Within hybrid DFT (HSE06), Cu on Ga's site next to interstitial H in zinc-blende GaAs in F-43m is found to have a pair binding energy (Fermi level at the valence band maximum, positive = bound) of 0.86 eV, a pair binding energy (Fermi level in the middle of the gap, positive = bound) of 1.38 eV, a pair binding energy (Fermi level at the conduction band minimum, positive = bound) of 0.50 eV and a pair binding energy (neutral defects, positive = bound) of 2.21 eV.

Within hybrid DFT (HSE06), the (Y_Zr + Fᵢ) complex in monoclinic zirconium dioxide (remark: Y_Zr–F_i(0) can rearrange into a lower defect; the host may rearrange around Y_Zr–F_i(0); Y_Zr–F_i can rearrange into a lower defect; the host may rearrange around Y_Zr(+1); F_i(+1) can rearrange into a lower defect; F_i can rearrange into a lower defect) is found to have a pair binding energy (Fermi level at the host's own trapped hole's level, positive = bound) of 1.64 eV.

The (O_N + Si_Ga) complex in alpha-gallium nitride was studied in DFT (r2SCAN), where its pair binding energy (O_N⁺¹ + Si_Ga⁺¹ -> (O_N–Si_Ga)⁺², positive = bound) equals -0.75 eV.

The (C_O + Cuᵢ) complex in monoclinic hafnia was studied in hybrid DFT (HSE06) (remark: a level of C_O–Cu_i may be missing), where its pair binding energy (Fermi level in the middle of the gap, positive = bound) equals 1.41 eV and its pair binding energy (neutral defects, positive = bound) equals 3.85 eV.

The (Mg_Si + Kᵢ) complex in alpha-quartz silica was studied in DFT (r2SCAN), where its pair binding energy (Mg_Si⁻¹ + Kᵢ⁺¹ -> (Mg_Si–Kᵢ)⁰, positive = bound) equals 1.70 eV and its pair binding energy (Mg_Si⁻² + Kᵢ⁺¹ -> (Mg_Si–Kᵢ)⁻¹, positive = bound) equals 2.58 eV.

Within hybrid DFT (HSE06), the (P_Si + Va_Ge) complex in zinc-blende SiGe (an ordered alloy) (remark: P_Si–v_Ge(-2) can rearrange into a lower defect; P_Si(+1) can rearrange into a lower defect; v_Ge(-3) can rearrange into a lower defect) is found to have a pair binding energy (P_Si⁺¹ + Va_Ge⁻³ -> (P_Si–Va_Ge)⁻², positive = bound) of 1.59 eV.

Within DFT (r2SCAN), a vacancy of Si next to a vacancy of Si in 4H-SiC in P63mc (remark: v_Si–v_Si(-2) can rearrange into a lower defect; v_Si can rearrange into a lower defect) is found to have a pair binding energy (Va_Si⁻¹ + Va_Si⁻¹ -> (Va_Si–Va_Si)⁻², positive = bound) of -0.74 eV.

Within hybrid DFT (HSE06), Ga on Zn's site next to Li on Zn's site in InGaZnO4 in P2/m (an ordered alloy) is found to have a pair binding energy (Fermi level at the valence band maximum, positive = bound) of -0.10 eV, a pair binding energy (Fermi level in the middle of the gap, positive = bound) of 0.45 eV, a pair binding energy (Fermi level at the conduction band minimum, positive = bound) of 0.45 eV and a pair binding energy (neutral defects, positive = bound) of 2.84 eV.

The (Ta_Hf + Va_Hf) complex in monoclinic HZO (HfZrO₄) in Pc, #7 (an ordered alloy) was studied in DFT (r2SCAN) (remark: the host may rearrange around Ta_Hf–v_Hf(0); the host may rearrange around v_Hf(-1); v_Hf can rearrange into a lower defect), where its pair binding energy (Ta_Hf⁺¹ + Va_Hf⁻¹ -> (Ta_Hf–Va_Hf)⁰, positive = bound) equals 0.41 eV.

Within PBE0, the (N_O + Va_La) complex in A-lanthana is found to have a pair binding energy (N_O⁰ + Va_La⁻³ -> (N_O–Va_La)⁻³, positive = bound) of 0.04 eV and a pair binding energy (N_O⁻¹ + Va_La⁻³ -> (N_O–Va_La)⁻⁴, positive = bound) of -0.71 eV.

Within DFT (r2SCAN), the (Na_Zn + Va_O) complex in wurtzite zinc oxide (remark: a level of Na_Zn may be missing) is found to have a pair binding energy (Na_Zn⁻¹ + Va_O⁺² -> (Na_Zn–Va_O)⁺¹, positive = bound) of 1.28 eV and a pair binding energy (Na_Zn⁻¹ + Va_O⁰ -> (Na_Zn–Va_O)⁻¹, positive = bound) of 0.25 eV.

The (Nb_Mo + Va_S) complex in molybdenite (molybdenum disulphide) in P6₃/mmc, #194 was studied in hybrid DFT (HSE06), where its pair binding energy (Fermi level at the valence band maximum, positive = bound) equals 0.10 eV, its pair binding energy (Fermi level in the middle of the gap, positive = bound) equals 0.08 eV, its pair binding energy (Fermi level at the conduction band minimum, positive = bound) equals -0.48 eV and its pair binding energy (neutral defects, positive = bound) equals 0.10 eV.

The (Ga_Al + N_O) complex in corundum (aluminum oxide) was studied in PBE0 (remark: Ga_Al–N_O(+4) may not be converged; N_O(+4) may not be converged), where its pair binding energy (Ga_Al⁰ + N_O⁺⁴ -> (Ga_Al–N_O)⁺⁴, positive = bound) equals 0.30 eV.

The (Sb_Si + Sn_Si) complex in diamond cubic silicon in Fd3̄m, #227 was studied in hybrid DFT (HSE06), where its pair binding energy (Fermi level at the valence band maximum, positive = bound) equals 0.01 eV, its pair binding energy (Fermi level in the middle of the gap, positive = bound) equals 0.01 eV, its pair binding energy (Fermi level at the conduction band minimum, positive = bound) equals 0.01 eV and its pair binding energy (neutral defects, positive = bound) equals 0.01 eV.

Within DFT (r2SCAN), the (Be_Ga + Sn_Ga) complex in monoclinic gallium(III) oxide is found to have a pair binding energy (Be_Ga⁰ + Sn_Ga⁺¹ -> (Be_Ga–Sn_Ga)⁺¹, positive = bound) of 0.14 eV and a pair binding energy (Be_Ga⁻¹ + Sn_Ga⁺¹ -> (Be_Ga–Sn_Ga)⁰, positive = bound) of 0.51 eV.

Ga on In's site next to W on In's site in bixbyite In2O3 in Ia-3 was studied in hybrid DFT (HSE06), where its pair binding energy (Ga_In⁰ + W_In⁺³ -> (Ga_In–W_In)⁺³, positive = bound) equals 0.21 eV.